DFT-PBEsol predicts that the band of the antisymmetric deformation of CH3 bonded to N (8 modes per cell) at the reacting site after the step SiMe2(NMe2)2 → SiMe2(NMe2)* + NMe2* on bare monoclinic HfO2(-111) (1.3 nm² cell) (remark: not checked against measurements; the product may have lower forms; rough, from few k-points) has an in-plane IR intensity per cell (x + y) of 83 km/mol.

DFT-r2SCAN gives an O atom (bonded to 1 In, 1 Ga and 1 Zn; 2.89 Å from the defect) at an O vacancy with one H 2.2 Å away (charge -1; as H on metal; the missing O was bonded to 1 In, 1 Ga and 2 Zn; the metals nearest to the vacant site are Zn at 1.4 Å, Ga at 1.5 Å, Zn at 2.0 Å, In at 2.4 Å and Zn at 3.4 Å) in amorphous In-Ga-Zn oxide (In:Ga:Zn = 4:2:3) (remark: such values missed their lab check; a learned potential made the glass; it may ionize in a larger cell; metals trap two of the electrons, and in HSE06 such forms are almost never as stable as charge +1) a ¹⁷O NMR quadrupolar coupling parameter C_Q of 5.71 MHz and an EFG tensor asymmetry of 0.55.

DFT-PBEsol predicts that the band of the bend of OH bonded to Si (the highest in wavenumber of 3 such; one mode per cell) at the reacting site before the step O-H* + SiMe3(OMe) → O-SiMe2(OMe)* + CH4 on OH-terminated amorphous SiO₂ (4.1 OH nm⁻²) (1.5 nm² surface cell) (remark: not checked against measurements; one small patch, and a learned potential made the glass) has an I_IR per cell (E ⊥ surface) of 21 km/mol.

r2SCAN+rVV10 predicts that single Sc atom on freestanding graphene with a H-terminated four-atom hole (one C and its three neighbours), one H on each of 6 rim atoms (where the atom settles on the sheet) has a shortest Sc-H distance of 2.27 angstrom.

HSE06 on r2SCAN geometries gives InAlP₂, P-4m2 phase, with 6.25% of P replaced by Ge (1.4 × 10^21 cm^-3) (ordered alloy, neutral dopants in a periodic supercell, undoped r2SCAN lattice parameters, without SOC) (remark: not checked against measurements; its carriers are neither clearly free nor bound) a ΔE_C on doping (host-core aligned) of 0.037 eV, an unfolded weight at the conduction band edge E_c of 99 % and a Ge contribution to the conduction band minimum of 1.3 %.

r2SCAN+rVV10 predicts that octafluorocyclobutane adsorbed on bare TiN(111), ending in Ti (coverage 1.08 per nm², reacted: split into 6 × F (on Ti) and C4F2 (on Ti), 6 C-F and 1 C-C bonds opened) (remark: this method missed its lab check; the slab's magnetism is unchecked; the slab's magnetism is probably much exaggerated; other products may be lower) has an energy change on reactive adsorption of the gas-phase molecule (negative if exothermic) of -22.90 eV.

RPBE gives S interface diffusion at the Ir(111) ∥ α-Al₂O₃(0001) CSL interface (Al-terminated) (3:1 heterointerface supercell, azimuthal angle 30°, misfit strain of -1.1% and -1.1% accommodated in Al₂O₃) (remark: the same calculation in r2SCAN missed its lab check; an idealized interface; the cell's two interfaces act on each other across the thin layer) a substitutional S energy relative to the most stable S site there of 0.00 eV, an energy difference between the substitutional S–vacancy pair on Ir sites and the most stable state of S there of 0.14 eV and an energy of the S interstitial/interstitialcy relative to the lowest-energy S configuration there of 1.15 eV.

ωB97X-D3(BJ) predicts that the reactant complex of the gas-phase reaction Hf(CH3O)(MeCp)2(CH3) + Si(O)(OSiH3)2 → Hf(OSi(OSiH3)2(cyclo[C(CH3)CHCHCHCH]))(CH3O)(MeCp)(CH3) (singlet; second reactant: a molecular model of a silanone, which is an Si=O; surface modeled: silica) has a hafnium–carbon distance for the bond that the reaction cleaves of 2.50 angstrom, a MBO of the Hf–C bond that breaks in the reaction of 1.73, a Hf-O bond distance (bond that forms during the reaction) of 4.48 angstrom, a MBO(Hf–O) for the bond formed during the reaction of 0.00, a Si-C bond distance (bond that forms during the reaction) of 4.25 angstrom and a MBO(Si–C) for the bond formed during the reaction of 0.00.

DFT-r2SCAN predicts that V_As at the perfect screw dislocation core in GaAs [F4̄3m, No. 216] (Burgers vector 1/2⟨110⟩, line along ⟨110⟩, core structure: glide set, reconstructed with a double period, one defect per 16.0 Å of line) has a lowest-energy site to core center distance (q = -1) of 0.7 angstrom and an excess Voronoi cell volume in the defect-free core at its preferred segregation site (charge state -1) of 5.6 %.

r2SCAN+rVV10//rev-vdW-DF2 predicts that solid FeRu2(CO)12 (molecular crystal, space group Aea2, 4 formula units per primitive cell) (remark: the same calculation in rev-vdW-DF2 missed its lab check on differences between like compounds) has a ΔH_subl at T = 298 K of 118.1 kJ/mol.

HSE06 on r2SCAN geometries predicts that a Zn atom (bonded to 5 O; 3.79 Å from the defect) at an O vacancy (charge +2; the missing O was bonded to 2 In, 1 Ga and 1 Zn; nearest metals Zn at 2.3 Å, Ga at 2.3 Å, In at 2.4 Å, In at 2.4 Å and Zn at 3.7 Å) in amorphous InGaZnO4 (cooled at 3 K/ps) (remark: such values missed their lab check; a learned potential made the glass) has a zinc-67 quadrupolar coupling C_Q of -35.8 MHz.

DFT-HSE06 predicts that C on Ge's site next to S on Ge's site in diamond-cubic Ge [Fd-3m] (at the measured lattice, charge +1, spin 1/2, about C3v symmetry, nucleus: Ge with 4 Ge at 2.45 Å, 7.49 Å from the atom with the most spin, mean of 3 alike) has a Voronoi atomic spin population ρ of 0.006 electrons and a p-projected spin magnetization within the atom's PAW sphere of 0.003 electrons.

PBE0-D3(BJ)/SMD//B3LYP-D4 gives the aqueous cleavage of the Ti-O bond of Ti(OH)3-OTi(OH)3 (a cluster model of TiO2) by HF (no further explicit waters, etchant at 1 mol/L, a path on which the metal first binds the new group) (remark: this method missed its lab check; the metal has fewer neighbors than in many solids, so may react far more easily than its film; the metal may hold too few waters; ωB97M-V's barriers on metals are below measured ones; forms with a further bridge, which can be much lower, were left out) a Gibbs free energy barrier at 25 °C (largest rise from the reactants or any preceding minimum) of 60.8 kJ/mol and a log10 of the reaction rate per bond in 1/s from the Eyring equation at 25 °C with 1 M etchant of 2.1.

ωB97M-V//r2SCAN+rVV10 predicts that the reaction Sn(PEt3)* + PEt3(g) → Sn(PEt3)2* at a top Sn atom (originally bonded to 6 F) on SnF4(001) (1.65 nm² cell) (remark: not checked against measurements; a state may be metastable) has a reaction energy of the ligand's uptake of 0.39 eV.

PBEsol ΔSCF on r2SCAN+rVV10 geometries gives a C atom (bonded to 3 F and C; one of 2 alike) of intact adsorbed hexafluoroacetylacetone (enol) on clean Pd(111) (0.95 nm⁻² coverage) (remark: its lab check passed, but had no case like this) a C 1s binding energy (referenced to the Fermi level, calibrated to one measured line) of 290.92 eV.

DFT-HSE06 predicts that a Pd interstitial in rutile GeO₂ [P4₂/mnm, No. 136] has a d_NN(Pd–O) at q = +4 of 1.89 angstrom, a d_NN(Pd–O) at q = +3 of 1.89 angstrom, a d_NN(Pd–O) at q = +2 of 1.89 angstrom, a d_NN(Pd–O) at q = +1 of 1.95 angstrom and a d_NN(Pd–O) at q = 0 of 1.98 angstrom.